DFT results

r2SCAN+rVV10 run on hexagonal LiNbO2(0001)/HfO2(210) (Pca21) interface finished: separation work = 1.72 J/m2, shortest interatomic distance across the interface = 1.76 Å, interfacial dipole = -2.36 eV
r2SCAN+rVV10 run on hexagonal BN(0001)/rhombohedral RbLuO2(0001) interface finished: separation work = 0.202 J/m2, shortest interatomic distance across the interface = 3.48 Å, interfacial dipole = 0.171 eV
r2SCAN+rVV10 run on P63/mmc V2GaC(0001) on P63/mmc NbSe2(0001) finished: separation work = 2.81 J/m2, shortest interatomic distance across the interface = 2.38 Å, contact potential difference Φ(V2GaC) − Φ(NbSe2) = -1.01 eV
r2SCAN+rVV10 run on orthorhombic DyCl3(010)/cubic AlSb(111)B interface finished: separation work = 0.149 J/m2, shortest interatomic distance across the interface = 3.61 Å, interfacial dipole = -0.0933 eV
r2SCAN+rVV10 run on cubic Au(111)/rhombohedral MoS2(0001) interface (remark: this method failed a lab check: work of separation) finished: separation work = 0.614 J/m2
r2SCAN+rVV10 run on tetragonal CuAlS2(101)/hexagonal AlN(10-10) interface finished: separation work = 1.59 J/m2, shortest interatomic distance across the interface = 1.87 Å, interfacial dipole = 0.807 eV
r2SCAN+rVV10 run on Pca21 HfO2(110) on R-3c Al2O3(01-12) finished: separation work = 2.02 J/m2, shortest interatomic distance across the interface = 1.82 Å, interfacial dipole = -0.789 eV
r2SCAN+rVV10 run on cubic Ti2C(100)/monoclinic Ni3Sn4(001) interface finished: separation work = 2.43 J/m2, shortest interatomic distance across the interface = 1.96 Å, contact potential difference Φ(Ti2C) − Φ(Ni3Sn4) = -0.556 eV